{"formula": "silicon", "case": "(Ga_Si + In_Si) complex, net spin moment: 1 μB for charge -1, 0 μB for charge -2", "xc": "HISS", "remark": "the pair isn't bound at some charges", "total mass-weighted distortion ΔQ (-1/-2) [amu^½ Å]": 1.70, "max. atomic displacement, -1/-2 [Å]": 0.10}
{"formula": "4H-silicon carbide", "case": "(C_i + O_i) complex, net spin moment: 1 μB for charge +1, 0 μB for charge 0", "xc": "HSE06", "total mass-weighted distortion ΔQ (+1/0) [amu^½ Å]": 2.05, "max. atomic displacement, +1/0 [Å]": 0.41}
{"formula": "alpha-quartz SiO2", "sg": "P3221", "case": "Mg on Si's site next to a vacancy of O, net spin 0 μB at charge 0 and 1 μB at charge -1, in a metastable form at charge 0", "xc": "HISS", "remark": "it has rearranged away from the named sites", "total mass-weighted distortion ΔQ (0/-1) [amu^½ Å]": 5.76, "max. atomic displacement, 0/-1 [Å]": 0.83}